Calculations on an Al atom (bonded to 2 C and Cl, and to O of the surface) of intact adsorbed AlMe2Cl on clean surface of Al$_2$O$_3$ in the amorphous phase (coverage 0.90 per nm²) with r2SCAN ΔSCF on r2SCAN+rVV10 geometries (remark: its lab check passed, but had no case like this; one small patch, and a learned potential made the glass; its calibration, in a metal, may not carry over; at best metastable, as a reacted form is lower) yield an E$_B$(Al 2p3/2) (adsorbate-free surface E$_{vac}$ = 0, calibrated to one experimental line) of 79.15 eV.
Calculations on an antiparallel bilayer van der Waals heterostructure of SnS$_2$ on HfS$_2$ switching from the AbC AcB to the AbC BaC state by sliding (sites lettered from the bottom, anions in capitals, strained to a common lattice) with DFT-LDA (remark: not checked against measurements) yield a lattice constant of 3.591 Å, a change in the vacuum-to-vacuum electric potential difference, top minus bottom of -92.8 mV, a reversible 2D polarisation P$_⊥$ (half the absolute change in perpendicular dipole moment per unit area) of 0.411 pC/m, a sliding barrier (out of AbC AcB stacking) of 23.69 meV per unit cell, a sliding barrier per area (out of AbC AcB stacking) of 2.121 meV/Å² and a sliding barrier (out of AbC BaC stacking) of 6.11 meV per unit cell.
With CCSD(T)//ωB97X-D3(BJ), we obtain for the splitting of a free GeF$_2$I$_2$ molecule into neutral GeF$_2$I and I fragments (remark: not checked against measurements) a BDE at 0 K of 2.55 eV.
With HSE06 hybrid DFT, we obtain for wurtzite AlN with Be on 4.17% of the cation sites and O on 4.17% of the anion sites (stress-free, one quasi-random Al46Be2N46O2 cell, single domain) (remark: the same calculation in r2SCAN+rVV10 missed its lab check) a piezoelectric charge coefficient (d33) of 5.3 pm/V, a piezoelectric charge coefficient (d31) of -2.1 pm/V, a piezoelectric charge coefficient (d15) of -2.4 pm/V and a d33,f (clamped film, along c) of 4.14 pm/V.
Calculations on a free-standing (100) slab, 2.19 nm thick, of PtAl [P2$_1$3] (18 atomic layers, both faces Al/Pt-terminated and cut 0.92 Å above the next Al/Pt layer, 300 K, current along the more conductive in-plane <100> axis) with PBEsol on rescaled r2SCAN geometries (remark: not checked against measurements) yield a width-normalized ballistic conductance at ΔE$_F$ = -0.2 eV of 7.21 G₀/nm, a width-normalized ballistic conductance at ΔE$_F$ = -0.1 eV of 6.34 G₀/nm, a width-normalized ballistic conductance at ΔE$_F$ = +0.1 eV of 5.27 G₀/nm and a width-normalized ballistic conductance at ΔE$_F$ = +0.2 eV of 6.18 G₀/nm.
Calculations on N replacing As in InAs (neutral, 1e20 defects/cm³) with r2SCAN + T-matrix and Boltzmann transport (remark: this method missed its lab check; the host's gap nearly or wholly closes in this functional) yield a phonon thermal conductivity at 300 K with mean free paths limited to 20 nm by boundary scattering of 2.85 W m⁻¹ K⁻¹, a phonon thermal conductivity at 300 K with mean free paths limited to 100 nm by boundary scattering of 5.98 W m⁻¹ K⁻¹ and a phonon thermal conductivity at 300 K with mean free paths limited to 1000 nm by boundary scattering of 12.0 W m⁻¹ K⁻¹.
Calculations on a parallel bilayer of WSe2 in AbA BcB stacking (at +2% biaxial strain, sites lettered from the bottom, anions in capitals) with rev-vdW-DF2 (remark: not checked against measurements) yield a potential step ΔV (upper minus lower vacuum) of -61.1 mV, an interlayer shear phonon frequency with the layers treated as rigid of 15.3 1/cm, a LB mode frequency (rigid-layer approximation) of 25.8 1/cm, a VB1–VB2 splitting at K of 70 meV and an avg. ESP at upper-layer atoms minus avg. ESP at lower-layer atoms of -59.8 mV.
With optB88-vdW//rev-vdW-DF2, we obtain for the reaction C2H2* + O* → CHC* + OH* on Pt(111) (remark: the same calculation in rev-vdW-DF2 missed its lab check) an activation energy relative to the separately adsorbed reactants of 1.48 eV.
Calculations on Al(CH$_3$)$_3$ on Al/Ni-terminated NiAl(110) with 3.2 preadsorbed CH$_2$CHCH$_2$ per nm² (0.94 nm² cell) with optB88-vdW//rev-vdW-DF2 (remark: the same calculation in rev-vdW-DF2 missed its lab check on clean surfaces) yield a binding energy to the surface (negative if bound) of -0.68 eV.
With r2SCAN meta-GGA, we obtain for polar orthorhombic (Pca21) HfO2 with Te on 3.12% of the cation sites (stress-free, one quasi-random Hf31TeO64 cell, single domain, axis 1 the long one and 3 along the polarization as counted from fluorite) (remark: not checked against measurements) a piezoelectric coefficient e$_{33}$ of -1.12 C/m2, a piezoelectric coefficient e$_{31}$ of -1.82 C/m2, a piezoelectric coefficient e$_{32}$ of -1.35 C/m2, a piezoelectric coefficient e$_{15}$ of -0.30 C/m2 and a piezoelectric coefficient e$_{24}$ of 0.62 C/m2.
Calculations on CH3CH2CH2 adsorbed on Si-terminated PtSi(011) (axes b < a < c) with rev-vdW-DF2 (remark: this method missed its lab check) yield an E$_f$ (vs. CH$_4$(g), H$_2$(g)) of 0.62 eV.
With r2SCAN+rVV10, we obtain for SiH$_2$I$_2$ on substrate-free monolayer h-BN (coverage 0.74 per nm², intact) a q$_{ads}$ (Bader, net) of 0.02 e and an adsorption-induced change in vacuum level, ΔE$_{vac}$ of -0.01 eV.